First-principles data

PBEsol gives cubic ScInBr₆ in No. 225 (remark: doubtful) a hole eff. mass (directional harmonic avg.) of 1.101 m_0.

MS1 predicts that Hf2TiSiO8 in P2/m has a hole eff. mass (directional harmonic avg.) of 1.889 m_0.

r2SCAN predicts that B2Al3P5 in R3m has a hole eff. mass (directional harmonic avg.) of 0.351 m_0.

rev-vdW-DF2 gives monoclinic C₆Br₆ in No. 14 (remark: doubtful) a hole eff. mass (directional harmonic avg.) of 1.557 m_0.